DFT (PBEsol) gives the (010) surface plane of Ir3Pt [Pmmn] (film thickness 3.8 Å) a density of states within about 0.2 eV of the Fermi energy of 1.704 states/eV per atom.
HSE06 hybrid DFT predicts that InGaAlP3 [Cm] (remark: doubtful: it includes the strain energy of another functional's geometry) has an enthalpy of mixing ΔH_mix from the Imm2 end members Ga2AlP3 and In2AlP3 of 7.328 meV atom⁻¹.